* otherwise H-covered Ge(001)-2×1, reaction SiH3* → SiH* + H2(g) (elimination from an adsorbed fragment; the group's H leaves with one of its own H atoms) at the two atoms of one dimer (Ge-SiH3 and Ge-H), 2.56 nm² cell: ωB97M-V//r2SCAN+rVV10 (remark: not checked against measurements) overall reaction energy, products separated 2.10 eV, ΔE(ads. products), pre-desorption reaction energy 2.03 eV, energy of desorption of the gaseous product 0.06 eV
* non-crystalline InGaZnO4 with 6.9 surface OH per nm², reaction O-H* + O-Hf(NEtMe)3* → (O)2Hf(NEtMe)2* + HNEtMe (later ligand exchange; following O-H* + Hf(NEtMe)4 → O-Hf(NEtMe)3* + HNEtMe; the grafted Hf is bonded to two O of the surface), slab model with a 1.16 nm² lateral cell: rev-vdW-DF2//r2SCAN+rVV10 (remark: not checked against measurements; one patch of a glass that a learned potential made) reaction energy to infinitely separated products (best site among those sampled) 0.90 eV